{"compound": "Cs2NiPo2", "space_group": "Immm", "method": "r²SCAN+rVV10", "electron effective mass m* [mₑ]": 0.65}
{"compound": "W4Ti2CN5", "space_group": "P3m1", "system": "Cl incorporated on the C sublattice, 1 out of 4", "method": "PBEsol", "substitutional energy [eV]": 1.73}
{"compound": "Ni5Pd7Co2", "space_group": "P3m1", "method": "SevenNet-l3i5 (machine-learned potential)", "G_VRH [GPa]": 56.13, "aggregate Young's modulus Y (VRH) [GPa]": 152.2, "second-order elastic constant C11 [GPa]": 262.0, "second-order elastic constant C12 [GPa]": 152.0, "second-order elastic constant C13 [GPa]": 112.8, "second-order elastic constant C33 [GPa]": 301.0}
{"compound": "GeSb2Te4", "space_group": "R-3m", "system": "(10-11) surface, 11.0 Å film", "method": "PBEsol", "average nearest-neighbor distance [Å]": 2.830, "slab thickness d between the centres of the outermost atoms [Å]": 10.75, "minimum nearest-neighbour distance [Å]": 2.709}
{"compound": "(11-20)-oriented GaInNi4Zr2 surface", "space_group": "P-3m1", "system": "d_slab = 10.4 Å", "method": "SOGGA", "density of states within about 0.2 eV of the Fermi energy [states/eV per atom]": 0.777}
{"compound": "Bi3SbSTe5", "space_group": "Cm", "system": "neutral Te vacancy (site 5 of 5), 30-atom cell", "method": "HISS", "calculated largest gap near E_F [eV]": 0.638, "calculated energy gap between occupied and unoccupied states [eV]": 0.638}
{"compound": "K2RbFrBr2Cl2", "space_group": "P2/m", "method": "HSE06", "energy relative to the composition-weighted average of FrRbK2Cl4 and FrRbK2Br4 in their P2/m forms [meV per atom]": 4.509}
{"compound": "V6Mo", "space_group": "R-3", "system": "(11-20) surface, 16.7 Å film", "method": "PBEsol", "density of states within about 0.2 eV of the Fermi energy [states/eV per atom]": 1.458}
{"compound": "Cd2HgZnS4", "space_group": "I-42m", "method": "PBEsol", "theoretical density [g/cm³]": 5.486, "average nearest-neighbor distance [Å]": 2.405, "unit-cell edge length a [Å]": 5.730, "lattice constant c [Å]": 11.41, "mean interatomic distance between cadmium and its 4 nearest neighbouring atoms [Å]": 2.520}
{"compound": "La2Sb", "space_group": "Pnma", "system": "(001) surface, 15.7 Å film", "method": "PBEsol", "density of states within about 0.2 eV of the Fermi energy [states/eV per atom]": 1.209}
{"compound": "CaTi2O4-type Al2MgO4", "system": "Ni incorporated on the Mg sublattice, 1 out of 6", "method": "r2SCAN", "substitutional energy [eV]": 4.11}
{"compound": "Pb4TeSO10", "space_group": "Cm", "method": "HSE06", "remark": "doubtful: it includes the strain energy of another functional's geometry", "energy relative to the composition-weighted average of Pb2SO5 and Pb2TeO5 in their C2/m forms [meV per atom]": 12.76}